| Compound | Symmetry | System | Theory | Remark | Result |
|---|---|---|---|---|---|
| ilmenite-type ZnSnO3 | R-3 | Se substituting for Zn, 1 in 8 | r2SCAN0 | - | computed highest occupied to lowest unoccupied eigenvalue gap 2.691 eV |
| Rb2Tl3AgO2S | Pmm2 | - | MS0 | doubtful: the cell and its end members may not have kept one structure | formation energy referenced to the P4/mmm phases of Rb5AgO2S and Tl5AgO2S -9.078 meV/atom |
| Ti5Ru4Pd | P4/mmm | (110) surface, 8.7 Å film | HSE06 hybrid DFT | doubtful: it includes the strain energy of another functional's geometry | γ_surf 2.43 J/m² |
| rock-salt cadmium selenide | - | Sn on the Se site (Sn(Se)), 1 in every 16 substituted | TM | doubtful: it includes the strain energy of another functional's geometry | energy of substitution 2.77 eV |
| LuPb2(100) slab | I4/mmm | thickness t = 5.8 Å | MS0 | - | near-Fermi-level density of states (DOS, window half-width ≈ 0.2 eV) 0.950 states/eV per atom |
| TiNbCAs | P-3m1 | (11-20) surface, 8.1 Å film | MS0 | doubtful: it includes the strain energy of another functional's geometry | γ_surf 2.34 J/m² |
| WMoSiGe3(010) slab | Cm | thickness t = 4.9 Å | DFT (PBEsol) | - | electron work function 4.74 eV |
| TiPtAl5 | P4/mmm | Si on the Al site (Si(Al)) (12-fold site), 1 in every 20 substituted | r2SCAN meta-GGA | - | near-Fermi-level density of states (DOS, window half-width ≈ 0.4 eV) 0.456 states/eV per atom |
| ZrTi2MoN2 | P2/m | neutral Ti on the Mo site (Ti(Mo)), 24-atom supercell, referenced to the pure elements | HSE06 hybrid DFT | doubtful: it includes the strain energy of another functional's geometry | ΔEf -1.36 eV |
| In4P2AsSb | I-4 | Si substituting for P (site 1 of 2), 1 in 10 | OFR2 | doubtful: it includes the strain energy of another functional's geometry | energy of substitution 1.52 eV |
| VAs4 | C2/c | - | DFT (PBEsol) | - | near-Fermi-level density of states (DOS, window half-width ≈ 0.4 eV) 0.473 states/eV per atom |
| barium hexafluoronickelate(IV) (BaNiF6) | R-3m | (11-20) slab, thickness t = 11.0 Å | r2SCAN meta-GGA | - | CBM depth below vacuum 7.11 eV |
| CuAgBiO3 | Pc | - | DFT (PBEsol) | - | density 8.494 g/cm³; ⟨dNN⟩ 2.034 Å; a 6.145 Å; unit-cell edge length b 5.910 Å; unit cell dimension c 10.75 Å; β angle of the conventional unit cell 120.9 ° |
| TaVWSi6(010) slab | Fmm2 | thickness t = 15.8 Å | HSE06 hybrid DFT | doubtful: it includes the strain energy of another functional's geometry | γ_surf 2.31 J/m² |
| hexagonal lithium manganese borate | - | - | PBEsol+DMFT | not the ground state | maximum PM-phase persistent d-shell moment 4.850 μB; maximum instantaneous local moment of a d shell 4.865 μB |
| Hf2TiN2 | C2/m | S substituting for N (next to 5 Hf and 1 Ti), 1 in 12 | r2SCAN+D3(BJ)-ATM | - | near-Fermi-level density of states (DOS, window half-width ≈ 0.4 eV) 0.400 states/eV per atom |